Computed values

[r2SCAN meta-GGA] Al3Rh2NiZr2Hf (Amm2, orthorhombic): elastic stiffness constant C44 = 71.3 GPa, elastic stiffness constant C55 = 89.5 GPa, elastic stiffness constant C66 = 94.9 GPa
[r2SCAN meta-GGA] Y6La5Ca (C2/m, monoclinic): elastic stiffness constant C44 = 26.0 GPa, elastic stiffness constant C55 = 22.6 GPa, elastic stiffness constant C66 = 15.0 GPa, elastic stiffness constant C15 = 3.1 GPa, elastic stiffness constant C25 = 8.3 GPa, elastic stiffness constant C35 = -11.2 GPa
[r2SCAN+rVV10] AcSCl (P21/c, monoclinic): elastic stiffness constant C46 = -2.6 GPa
[r2SCAN meta-GGA] Pt6NiMn2 (Fmmm, orthorhombic): elastic stiffness constant C11 = 303 GPa, elastic stiffness constant C12 = 166 GPa, elastic stiffness constant C13 = 197 GPa, elastic stiffness constant C22 = 287 GPa, elastic stiffness constant C23 = 167 GPa, elastic stiffness constant C33 = 306 GPa
[r2SCAN+U] Cu8Fe2O21P4 (C2, monoclinic): elastic stiffness constant C46 = -3.6 GPa
[r2SCAN meta-GGA] MgLiKS2 (I-4m2, tetragonal): elastic stiffness constant C11 = 74.0 GPa, elastic stiffness constant C12 = 7.7 GPa, elastic stiffness constant C13 = 11.8 GPa, elastic stiffness constant C33 = 47.8 GPa, elastic stiffness constant C44 = 3.7 GPa, elastic stiffness constant C66 = 22.9 GPa
[r2SCAN meta-GGA] magnesium niobate (MgNb2O6) (P21/c, monoclinic): elastic stiffness constant C46 = 0.3 GPa
[r2SCAN meta-GGA] ZnCuMg (Imma, orthorhombic): elastic stiffness constant C44 = 67.6 GPa, elastic stiffness constant C55 = 65.9 GPa, elastic stiffness constant C66 = 51.1 GPa